PBEsol at r2SCAN's lattice run on zinc blende Si0.5Ge0.5, F_i-Sn_Ge pair, chemically ordered alloy, defect charge -1, point group C_3v (remark: may depend on the cell's size and k-points) finished: length of the defect's F-Si bond = 1.852 Å
RPBE at r2SCAN's lattice run on hafnon (HfSiO4), V_Hf-F_O pair, C1-symmetric defect with net charge -1 finished: length of the defect's F-Si bond = 1.626 Å, O–O bond length at the defect = 1.499 Å
r2SCAN+rVV10 run on Si(100)-(2×1) with two F atoms per dimer, one at each end, F atom (bonded to Si of the surface; one of 3 alike) of reacted ClF3 (split into Cl (on Si) and 3 × F (on Si)), surface coverage 0.85 nm⁻² (remark: other products may be lower) finished: bond length between adsorbate F and surface Si = 1.60 Å, height along the surface normal, measured from the adsorbate-free slab's topmost heavy atom = -1.0 Å
PBEsol at r2SCAN's lattice run on 4H-SiC, pair made of a substitutional vanadium impurity at the Si site and a substitutional F impurity at the C site, 4H, q = -1, Cs symmetry finished: length of the defect's F-Si bond = 1.629 Å
r2SCAN+rVV10 run on clean β-Si3N4(0001) slab, F atom (bonded to Si of the surface) of reacted SiF4 (split into F3Si (on N and Si) and F (on Si)), surface coverage 0.67 nm⁻² (remark: the surface is metastable, as it has a lower form; other products may be lower) finished: bond length between adsorbate F and surface Si = 1.57 Å, height along the surface normal, measured from the adsorbate-free slab's topmost heavy atom = 1.1 Å